Simulation summary

Q: What does DFT (LDA) give for CaZn2AsBi [P3m1]?
A: The density of states within about 0.2 eV of the Fermi level is 0.069 states/eV per atom.

Task: estimate the BLYP result for PbCdTe2 [P4/mmm] (at a pressure of 1.5 GPa).
Answer: density of states within about 0.2 eV of the Fermi level 0.267 states/eV per atom and mean Fermi velocity 4.274 10⁵ m/s

Task: estimate the DFT-PBE result for PbPdCo2O4 [P2/m] (remark: doubtful).
Answer: density of states within about 0.2 eV of the Fermi level 0.362 states/eV per atom

Task: estimate the PW91 result for CoPdGe2 [Pmn21] (uniaxially strained by -1.5% along [100]).
Answer: density of states within about 0.2 eV of the Fermi level 0.423 states/eV per atom, energy relative to the unstrained cell 0.606 meV/atom and uniaxial stress, positive in tension -0.864 GPa

Task: estimate the rVV10 result for WPtSe4 [P2/m] (at a pressure of 0.5 GPa).
Answer: density of states within about 0.2 eV of the Fermi level 0.557 states/eV per atom

Q: What does DFT (LDA) give for zincblende NbN?
A: The density of states within about 0.2 eV of the Fermi level is 0.655 states/eV per atom and the mean Fermi velocity is 3.901 10⁵ m/s.

Task: estimate the DFT-PBE result for MnNiP [P-62m] (+1.6% (0001) biaxial strain, out-of-plane dimension fixed).
Answer: density of states within about 0.2 eV of the Fermi level 0.703 states/eV per atom, spin polarisation near the Fermi level -48.49 %, largest spin moment on one atom 2.428 μB, energy relative to the unstrained cell 7.520 meV/atom and mean in-plane stress, positive in tension 6.167 GPa

Q: What does PBE+D3(BJ) give for ScNbPS2 [R3m] (-1% biaxial strain in the (0001) plane)?
A: The density of states within about 0.2 eV of the Fermi level is 0.426 states/eV per atom, the energy relative to the unstrained cell is 2.222 meV/atom and the mean in-plane stress, positive in tension is -1.830 GPa.

Q: What does rev-vdW-DF2 give for MnFeSeTe [Pmm2]?
A: The density of states within about 0.2 eV of the Fermi level is 0.582 states/eV per atom, the mean Fermi velocity is 3.318 10⁵ m/s, the spin polarisation near the Fermi level is 15.91 % and the largest spin moment on one atom is 2.097 μB.

Task: estimate the PBE+SOC result for PbAlGeH [P3m1].
Answer: density of states within about 0.2 eV of the Fermi level 0.133 states/eV per atom

Task: estimate the DFT-PBEsol result for Ir2GaBi [P-6m2].
Answer: density of states within about 0.2 eV of the Fermi level 0.427 states/eV per atom and mean Fermi velocity 6.428 10⁵ m/s

Task: estimate the DFT-PBE result for BaReO3 [P63mc] ((0001) plane strained biaxially by -1%).
Answer: density of states within about 0.2 eV of the Fermi level 0.465 states/eV per atom